Calculated properties

| Crystal | System | Functional | Remark | Encounter complex energy relative to the infinitely separated molecule and glass [eV] |
|---|---|---|---|---|
| a-Si$_{4}$O$_{5}$N$_{2}$ | reaction Si-N + H2 → Si-H + H-N of one molecule with one Si-N bond, one representative scissile bond of 1.74 Å making angles of 115° and 126° at N, first shells: 2 O and 2 N around the attacked Si, 3 Si around the leaving N | r2SCAN+rVV10 | not checked against measurements; a learned potential made the glass | 0.01 |